DFT results

Within DFT-r2SCAN, a (001)-oriented As4 Si1 Sn1 Zn2 surface (I-4) (outermost layer a half-occupied layer of ZnSn, subsurface 2 As, from the bulk band edges) is found to have an electron affinity of 3.5 eV. Within DFT-r2SCAN, the (100) surface of pyrochlore Bi2Sn2O7 (Fd-3m) (ending in half a plane of Bi2Sn2 over O) is found to have a Δz of surface Bi (positive away from the slab center) of -0.31 Å and a Δz of surface Sn (positive away from the slab center) of -0.88 Å. A magnesium vacancy defect in Mg3 Se2 Te1 (Cc) (on the 4a site, fractional coordinates 0.03, 0.41, 0.02) was studied in r2SCAN+rVV10 with HSE06 band edges, where its FWHM at room temperature of the luminescence from hole capture by a centre of charge -2 equals 0.34 eV. Within DFT-HSE06, an oxygen vacancy defect in O8 Sr6 Zr1 (Fm-3m) (24e Wyckoff site, (x, y, z) = (0.21, 0, 0)) (remark: further charges may be stable) is found to have a transition level ε(2+/+) measured from the VBM of 2.77 eV, a transition level ε(2+/+) measured down from the CBM of 2.53 eV, a transition level ε(+/0) measured from the VBM of 4.12 eV and a transition level ε(+/0) measured down from the CBM of 1.18 eV. a (10-11)-oriented Cu3 S3 Se1 V1 surface (R3m) (outermost layer a half-occupied layer of Cu, subsurface 2 S, from the bulk band edges) was studied in DFT-HSE06, where its electron affinity equals 3.0 eV. Within r2SCAN+U, a (11-1)-oriented Ag2 Cu1 F7 Fe1 surface (C2/c) (outermost layer 2 F, subsurface F, from the bulk band edges) is found to have an ionization energy of 6.7 eV. Within DFT-r2SCAN, N5 Ti4 (I4/m) is found to have a minimum Ti–N interatomic distance of 2.03 Å. Sulfur on the phosphorus site in Cd1 Ga1 P1 S1 (R3m) (optimal growth conditions for forming the defect) was studied in r2SCAN with HSE06 band edges, where its midgap formation energy equals 0.10 eV. Within DFT-HSE06, a substitutional niobium impurity at the molybdenum site in Mo2 O8 Rb1 Sm1 (Pbcn) (remark: 4f levels left out) is found to have a transition level ε(+/−) measured from the VBM of 1.60 eV and a transition level ε(+/−) measured down from the CBM of 3.51 eV. Within DFT-r2SCAN, a (0001)-oriented O1 Zr3 surface (P6_322) (outermost layer O, subsurface 3 Zr) is found to have a WF of 3.9 eV. A substitutional lithium impurity at the magnesium site in Bi2 Mg1 O4 (C2/m) (optimal growth conditions for forming the defect) was studied in r2SCAN with HSE06 band edges, where its E_form at the VBM (q = +1) equals 1.04 eV, its E_form at the VBM (q = 0) equals 1.07 eV and its E_form at the VBM (q = -1) equals 1.66 eV. Within DFT-r2SCAN, a (011)-oriented Ag2 S4 Si1 Zn1 surface (Pc) (outermost layer a half-occupied layer of Ag, subsurface Ag and S, from the bulk band edges) is found to have an electron affinity of 3.6 eV.